Simulation summary

At the SevenNet-0+D3(BJ) (machine-learned potential) level, tetragonal ordered Cd₀.₅Zn₀.₅SnO₂ [P4mm, No. 99] shows a lowest zone-center optical phonon frequency (negative if imaginary) of -161.1 cm^-1.